vitreous Ta2O5, reaction Ta-O + HF → Ta-F + H-O of one molecule with one Ta-O bond, at one 2.06 Å bond picked for a low transition state, with the attacked Ta bonded to 5 O, and the leaving O to 2 Ta at an angle of 139° to the bond by r2SCAN on r2SCAN+rVV10 geometries (remark: barely checked against measurements; a learned potential made the glass; probably about 0.2 eV too low, to judge by coupled cluster on molecules; the search is unsure in glasses with a metal; the attacked bond doesn't fully break) -> TS energy (relative to the isolated molecule and bare glass) -0.20 eV